According to transition-state theory on rev-vdW-DF2//r2SCAN+rVV10 (no better than guessing on published processes), the initial uptake of GeCl4 with no inhibitor on bare (100)-oriented Si substrate with p(2×2)-ordered buckled dimers vs. an a-Al<sub>2</sub>O<sub>3</sub> substrate with 7.2 surface OH groups/nm² (partial pressure of the precursor: 10 Pa) (remark: this method missed its lab check on sticking probabilities; first steps on ideal surfaces, not a film's selectivity; one patch of a glass that a learned potential made; the slab has a lower form; this approach missed its lab check on selectivity; uptake on bare Si may be too low) has a log10 of the uptake rate on bare Si over that on Al2O3 (400 °C) of -0.1, a log10 of the uptake rate on bare Si over that on Al2O3 (500 °C) of 0.1 and a log10 of the uptake rate on bare Si over that on Al2O3 (600 °C) of 0.2.